| Compound | Symmetry | Case | Theory | Result | lab value |
|---|---|---|---|---|---|
| Ir$_2$CoCuAl$_4$ | C222 | - | TPSS | net magnetization 0.17 Bohr magnetons per atom | - |
| stannite Cu2HgGeS4 | I-42m | -0.5% biaxial strain in the (110) plane | DFT (LDA) | theoretical band gap E$_g$ 0.00 eV | unstrained Cu2HgGeS4 (high-temperature orthorhombic, Pmn21): band gap = 1.6 eV |